compound, symmetry, theory, E_form [eV per atom]
GaAl2Pt9, "P-3m1, No. 164", AM05, -0.62
Al3GaP2Sb2, "P-4m2, No. 115", PET-MAD-S 1.6 (machine-learned potential), -0.43
GaAsSSe3, P1, r2SCAN, -0.30
Al2GaBP4, "Amm2, No. 38", r2SCAN, -0.43
Cd2CaO3, "P-3m1, No. 164", WC, -1.73
Cd8S7Se, P3m1, r2SCAN, -0.82
Sc3LuN4, "P4/mmm, No. 123", PBEsol, -2.04
AlKSi, "P-6m2, No. 187", PET-MAD-S 1.6 (machine-learned potential), -0.12